Simulation summary

Q: What does LDA give for the (101̄0) facet of rhombohedral InSbSe₂ (R3̄m, rhombohedral) (7.2 Å thin film) (remark: doubtful: it includes the strain energy of another functional's geometry)?
A: The surface energy γ is 0.42 J/m².

Task: estimate the r2SCAN+rVV10 result for the (111) facet of cubic Rh₆Mn₂B (Fm3̄m, cubic) (13.4 Å thin film) (remark: doubtful: it includes the strain energy of another functional's geometry).
Answer: surface energy γ 2.41 J/m²

Task: estimate the PBEsol result for the (110) facet of tetragonal CuNiSc (I4mm, tetragonal) (11.3 Å thin film).
Answer: surface energy γ 1.41 J/m²

Q: What does EAM (force field) give for the (11-20) surface of CoAg2Al2 (R3m) (8.4 Å film)?
A: The surface energy γ is 1.19 J/m².

Q: What does r2SCAN give for the (101) facet of tetragonal Ti₂HfSi₂ (P4/mbm, tetragonal) (7.5 Å thin film)?
A: The surface energy γ is 2.45 J/m².

Q: What does HSE06 give for the (001) facet of orthorhombic Zn₅Rh₆B (Immm, orthorhombic) (6.1 Å thin film) (remark: doubtful: it includes the strain energy of another functional's geometry)?
A: The surface energy γ is 1.67 J/m².

Q: What does mBEEF give for the (112̄0) facet of trigonal Ga₃InP₃Sb (P3m1, trigonal) (10.1 Å thin film) (remark: doubtful: it includes the strain energy of another functional's geometry)?
A: The surface energy γ is 0.47 J/m².

In experiments on SiO2 (amorphous, fused silica), the mean surface energy is 0.3 J/m² (approximate, solid-vapour).
Q: What does PBEsol give for the (100) surface of stishovite (SiO2) (P42/mnm) (8.4 Å film)?
A: The surface energy γ is 1.29 J/m².

Task: estimate the PET-OMat-S (machine-learned potential) result for the (101̄0) facet of hexagonal MoTaSi (P6̄2m, hexagonal) (6.0 Å thin film).
Answer: surface energy γ 2.59 J/m²

Task: estimate the MACE-MPA-0 (machine-learned potential) result for the (100) facet of orthorhombic Co₃B (Pnma, orthorhombic) (7.6 Å thin film).
Answer: surface energy γ 2.78 J/m²

Q: What does HSE06 give for the (010) facet of monoclinic FeSeS (P2₁/c, monoclinic) (11.0 Å thin film)?
A: The surface energy γ is 1.11 J/m².

Q: What does PBEsol give for the (112̄0) facet of trigonal Al₃GaAs₂Sb₂ (P3m1, trigonal) (8.3 Å thin film)?
A: The surface energy γ is 0.53 J/m².